Simulation summary

| formula | symmetry | system | theory | remark | volume [Å³/atom] |
|---|---|---|---|---|---|
| CuF3 | C2/m | -1.6% biaxial strain in the (001) plane | r2SCAN+rVV10 | - | 11.6 |
| Pb4SeTe3 | R-3m | - | DFT (r2SCAN) | - | 33.4 |
| InSn | P4/mmm | +1% uniaxial strain along [100] | SevenNet-0 (machine-learned potential) | - | 27.7 |
| AuRhCuZn | F-43m | - | PET-OMat-S (machine-learned potential) | - | 14.3 |
| K2NaBi | F-43m | - | hybrid DFT (HSE06) | - | 35.4 |
| LaTiNi2Zn | I-4m2 | - | DFT-PBEsol | - | 16.8 |
| Na2SnGeCl6 | R3 | - | hybrid DFT (HSE06) | - | 32.0 |
| Cd2HgSe3 | Cmc21 | - | Stillinger-Weber (force field) | - | 27.8 |
| CrAg3S4 | P-43m | - | hybrid DFT (HSE06) | doubtful | 28.4 |
| Hf4GaPbAs6 | I-42m | - | rMS-RPBEl | - | 19.5 |
| TiZnBi | I4/mmm | - | PET-OMat-S (machine-learned potential) | - | 21.1 |
| In3NPSb | P1 | - | DFT (r2SCAN) | - | 24.4 |
| Pd2HgCu3 | P4/mmm | - | DFT-PBEsol | - | 13.8 |
| pyrite PtN2 | - | (001) biaxial strain, ε = +1.6% | PET-MAD-S 1.6 (machine-learned potential) | - | 9.6 |
| ScGaN2 | C2/m | - | DFT (r2SCAN) | - | 10.5 |
| PdAuSn | F-43m | - | hybrid DFT (HSE06) | - | 20.9 |